* monoclinic Ca₂Ag₇Al₃ (P2/m, monoclinic): MS-B86bl N(E) within ~0.4 eV of E_F 0.395 states/eV per atom
* MnCr2SnO6 (R3), Fe substituting for Mn, 1 in 4: HSE06 (remark: doubtful) calculated width of the largest electronic gap close to E_F 2.264 eV
* Ag3CuIn3 (P63/mmc), (0001) surface, 11.2 Å film: HSEsol calculated electronic band gap 0.00 eV
* Fe2Co (I4/mmm), (110) surface, 4.0 Å film: EAM (force field) γ_surf 1.67 J/m2
* KNaZnSe2, (001) film, about 8 Å thick (on the ordered crystal's own axes), with Te for the outermost Se: LDA E_vac − E_VBM 4.93 eV
* trigonal V₃WAl₂C₂ (P3m1, trigonal), (112̄0) surface plane, 7.3 Å thin film: r²SCAN γ_surf 2.92 J/m2
* Na2Mn3Cl8 (R-3m), F substituting for Cl (3-fold site), 1 in 16: HLE17 net spin magnetization integrated over the cell 29.96 Bohr magnetons, largest atomic spin magnetic moment 4.637 Bohr magnetons
* tetragonal V₅Se₄ (I4/m, tetragonal): r²SCAN lattice constant a 9.265 Å, unit-cell edge length c 3.340 Å, crystallographic density D_x 6.609 g/cm^3, ⟨d_NN⟩ 2.483 Å, minimum atomic pair distance r_min 2.465 Å
* AuCu8 (I4/mmm), (110) surface, 10.9 Å film: r2SCAN+SOC calculated electronic band gap 0.00 eV
* hexagonal MgPtSn (P6̄2m, hexagonal), (101̄0) surface plane, 4.3 Å thin film: r²SCAN γ_surf 1.05 J/m2
* monoclinic YSc₂InN₄ (P2/m, monoclinic), neutral In-on-Y antisite defect (InY), pure-element reservoirs, 32-atom supercell: PET-OMat-S (machine-learned potential) formation enthalpy 4.03 eV
* tetragonal Ca₂Rh₃PtSn₄ (P4̄m2, tetragonal), neutral Rh vacancy (VRh) (5-fold site), 30 atoms/cell: r²SCAN avg. 1NN radial relaxation around the defect (+ outward, − inward) -0.059 Å, maximum displacement of a host atom from its unrelaxed position 0.108 Å
* tetragonal BaSr₅TiO₈ (P4/mmm, tetragonal), intermediate pair configuration: rigid-ion Morse (force field) E(pair) − E(isolated defects) 0.069 eV
* TiPd8 (I4/mmm), (001) surface, 3.9 Å film: r²SCAN (remark: doubtful) N(E) within ~0.2 eV of E_F 1.057 states/eV per atom
* Fe5Al2Si (Fmmm), neutral Si-on-Fe antisite (14-fold site), 32-atom cell, from the pure elements: PET-OMat-S (machine-learned potential) formation enthalpy 0.79 eV
* Pd2AuAgSn4 (P-3m1), neutral C interstitial, 32-atom cell, from the pure elements: HSE06 (remark: doubtful: it includes the strain energy of another functional's geometry) formation enthalpy 4.06 eV